Simulation summary

formula; space group; functional; remark; result
ZnIr2Ga; Fm-3m; rev-vdW-DF2; without LO-TO splitting; highest Γ-point phonon frequency 220 1/cm
TaMoPt2; Cmmm; r2SCAN; doubtful; "electron-phonon coupling parameter 0.579; electronic MFP λe (T = 300 K) 5.701 nm"
SnVS4; P2/m; rVV10; -; ΔEf -0.7 eV per atom
Ga7P2Bi4Sb; R3m; r2SCAN; -; volume per atom 28 Å3/atom